Ga3NO3 in R-3m
functional: DFT-PBEsol
formation energy: -1.5 eV per atom

MgCd3SeTeS2 in Amm2
functional: DFT-HSE06
formation energy: -0.9 eV per atom